Compound; Symmetry; Method; Result; measured
YInO3; Pnma; r2SCAN meta-GGA; "energy above hull 44 meV/atom; cohesive energy 5.83 eV/atom; density 6.47 g/cm³"; -
rhombohedral Cs₃In₂Cl₉; #167; r2SCAN+rVV10; "energy above hull 0.0 meV/atom; cohesive energy 3.33 eV/atom; density 3.79 g/cm³"; -
orthorhombic LaSeCl; #62; r2SCAN+rVV10; "energy above hull 0.0 meV/atom; cohesive energy 5.36 eV/atom; density 5.59 g/cm³"; -
orthorhombic PbSbO₂Cl; #63; r2SCAN meta-GGA; "energy above hull 0.0 meV/atom; cohesive energy 3.92 eV/atom; density 6.93 g/cm³; formation energy with spin-orbit coupling -1.378 eV/atom"; density = 7.072 g/cm³ (nadorite, calculated from X-ray cell)
hexagonal LiMg₂RuH₇; #194; r2SCAN meta-GGA; "energy above hull 0.0 meV/atom; cohesive energy 2.93 eV/atom; density 2.71 g/cm³"; -
triclinic Ba₂Cu₂FeF₁₂; #2; r2SCAN+U; "energy above hull 0.0 meV/atom; density 5.04 g/cm³"; -
tetragonal Ni(VO)₂(PO₄)₂·4H₂O; #87; r2SCAN+U; "energy above hull 0.0 meV/atom; density 2.92 g/cm³"; -
monoclinic rubidium hexatitanate (Rb₂Ti₆O₁₃); #12; r2SCAN meta-GGA; "energy above hull 0.0 meV/atom; cohesive energy 6.35 eV/atom; density 4.05 g/cm³"; -
orthorhombic cerium thioborate (CeBS₃); #33; r2SCAN meta-GGA; "energy above hull 0.0 meV/atom; cohesive energy 5.29 eV/atom; density 3.95 g/cm³"; -
rhombohedral MgNiO₂; #166; r2SCAN+U; "energy above hull 10 meV/atom; density 5.18 g/cm³"; -
triclinic titanium(IV) iodate (Ti(IO₃)₄); #2; r2SCAN meta-GGA; "energy above hull 0.0 meV/atom; cohesive energy 3.36 eV/atom; density 4.77 g/cm³; formation energy with spin-orbit coupling -0.768 eV/atom"; Ti(IO3)4 (phase not stated): density = 4.08 g/cm³ (305 K, pycnometry)
orthorhombic C₂H₆KN₄O₄P; #43; r2SCAN+rVV10; "energy above hull 30 meV/atom; cohesive energy 4.58 eV/atom; density 2.08 g/cm³"; -